{"formula": "missing oxygen atom in amorphous In-Ga-Zn oxide with In, Ga and Zn in the atomic ratio 1:2:1", "case": "realization no. 3 of the 171-atom cell", "xc": "DD-PBE0", "remark": "a learned potential made the glass; not checked against measurements; corrected for the glass's own relaxation", "depth of the thermodynamic transition level ε(+2/0) below the CBM, using the most stable site for each charge [eV]": 0.40}
{"formula": "neutral Ru atom interacting with a neutral Sb atom in vacuum", "case": "lowest state found, a positive value means Sb is the positive end of the dipole", "xc": "scalar-relativistic r²SCAN", "μ(R = 0.35 Å) [D]": -2.42, "μ(R = 0.4 Å) [D]": -2.83, "μ(R = 0.45 Å) [D]": -2.73, "μ(R = 0.5 Å) [D]": -3.68, "μ(R = 0.6 Å) [D]": -0.70, "μ(R = 0.7 Å) [D]": 2.60}
{"formula": "dissociation of SnFCl3 into SnCl3 and F in the gas phase", "xc": "B2GP-PLYP-D3(BJ)//ωB97X-D3(BJ)", "remark": "not checked against measurements", "energy required to break the bond at T = 0 K [eV]": 4.54}
{"formula": "monoclinic ZrO2", "case": "point defect V_O, minimum-energy configuration at every charge state", "xc": "r2SCAN", "remark": "not checked against measurements", "lowest eigenvalue of the elastic dipole tensor in charge state +2, with the Fermi level at the VBM (positive for lattice expansion) [eV]": -5.1, "middle principal elastic dipole moment at charge +2, Fermi level at VBM (sign convention: positive expands the crystal) [eV]": 1.9, "highest principal component of the elastic dipole tensor, P_max (charge state +2, Fermi level at the valence band maximum, positive for expansion of the host) [eV]": 4.3}
{"formula": "clean ruthenium (0001) surface", "case": "reaction [C5H7O2]* + HfCp2Cl2 → Cl* + [C5H7O2]Hf(C5H5)2Cl* (HfCp2Cl2 = dichlorobis(cyclopentadienyl)hafnium) at a full inhibitor layer of acetylacetone (enol) (bound by Hacac → C5H7O2* + ½ H2; 2.5 per nm²), less one molecule per cell,, 1.57 nm² supercell, gas pressure 10 Pa", "xc": "transition-state theory on r²SCAN+rVV10", "remark": "not checked against measurements; with estimated vibrations", "log10 A (s⁻¹), reaction from the adsorbed state, 250 °C": 13.1, "log k (base 10, k in s⁻¹) for the surface reaction from the adsorbed state at 250 °C": 6.7}
{"formula": "ZnO", "case": "point defect Ti_Zn", "xc": "HSE06", "nearest-neighbour Ti–O distance, charge state +2 [angstrom]": 1.82, "off-center distance of the Ti dopant, charge state +2 [angstrom]": 0.01}
{"formula": "the gas-phase reaction Si(CH3)2(N(CH3)2)2 + Si(NH2)(OSiH3)3 → Si(CH3)2(N(CH3)2)(NHSi(OSiH3)3) + HN(CH3)2", "case": "second reactant: a molecular model of an amino group on oxide; surface modeled: silicon oxynitride", "xc": "ωB97M-V//ωB97X-D3(BJ)", "Eckart tunneling correction factor for the highest transition state at 100 °C": 1, "Eckart tunneling correction factor for the highest transition state at 200 °C": 1, "Eckart tunneling correction factor for the highest transition state at 300 °C": 1, "Eckart tunneling correction factor for the highest transition state at 400 °C": 1}
{"formula": "gaseous TiCl3(OAc)", "case": "name: (acetato)trichlorotitanium", "xc": "binary-encounter-Bethe (BEB) theory on Hartree-Fock orbitals with an ωB97M-V threshold", "remark": "not checked against measurements; Hartree-Fock's electronic state may differ from DFT's", "electron-impact TICS at 100 eV [Å²]": 17.6, "electron-impact TICS at 200 eV [Å²]": 14.4, "electron-impact TICS at 500 eV [Å²]": 8.62, "electron-impact TICS at 1000 eV [Å²]": 5.27}
{"formula": "the gas-phase reaction Pd(Me-amd)2 + H2O → Pd(OH)(Me-amd) + HMe-amd", "case": "Me-amd: N,N'-dimethylacetamidinato", "xc": "PBE0-D3(BJ)", "remark": "not checked against measurements; the saddle lies below the separated products; the barrier from the reactants' complex may be much higher", "ΔH^‡ at 298 K for one step, referenced to isolated reactants [kJ/mol]": 37.0, "single-step activation entropy from isolated reactants at T = 298 K, p = 1 bar [J/(mol K)]": -147}
{"formula": "gas-phase ion-pair formation e⁻ + Si(nPr) → Si⁻ + nPr⁺ (rearranged) + e⁻", "xc": "B2GP-PLYP-D3(BJ)//ωB97X-D3(BJ)", "remark": "not checked against measurements", "thermochemical onset at 0 K [eV]": 8.70}
{"formula": "a-SiO2 with CH3 bonded to surface Si at 4.1 groups/nm²", "case": "C atom (in a molecule with no bond to the surface; bonded to 3 H and C; one of 4 alike) of intact adsorbed Zr(NEtMe)4, coverage = 0.69/nm2", "xc": "r²SCAN ΔSCF on r²SCAN+rVV10 geometries", "remark": "its lab check passed, but had no case like this; one small patch, and a learned potential made the glass", "EB(C 1s) (adsorbate-free surface E_vac = 0, calibrated to one experimental line) [eV]": 289.24}
{"formula": "(2×1)-reconstructed silicon (100) surface with one chlorine atom bonded to each dimer atom", "case": "one impact of a neutral 50 eV Ar atom, incident at 55° from the normal, on a line that passes 1.76 Å from Cl 1.9 Å above the top and 0.50 Å from Cl 1.9 Å above the top, slab at 0 K, at the moment of the greatest force on the projectile", "xc": "RPBE on r²SCAN geometries", "remark": "not checked against measurements; one trajectory, not a mean", "potential energy relative to the slab at rest and the projectile at infinity [eV]": 21.77}